Computed values

compound & system & theory & remark & lower limit of log10 of the uptake rate on W(110) over that on SiO2 (400 °C) & lower limit of log10 of the uptake rate on W(110) over that on SiO2 (550 °C) & upper limit of log10 of the uptake rate on W(110) over that on SiO2 (400 °C) & upper limit of log10 of the uptake rate on W(110) over that on SiO2 (550 °C) \\
\hline
bare W(110) versus amorphous SiO2 with 4.1 OH per nm² & initial uptake of MoCl5 after the inhibitor pentanenitrile (100 Pa; a full layer wherever it stays), precursor at 10 Pa & transition-state theory on optB88-vdW//r2SCAN+rVV10 (no better than guessing on published processes) & r2SCAN+rVV10 missed its lab check on sticking probabilities; first steps on ideal surfaces, not a film's selectivity; one patch of a glass that a learned potential made; the limits are for a further step that takes 1 s or no time; the slab has a lower form; this approach missed its lab check on selectivity; uptake on SiO2 may be too low; uptake on W(110) is rough & -3.9 & -5.8 & 0.4 & 1.0 \\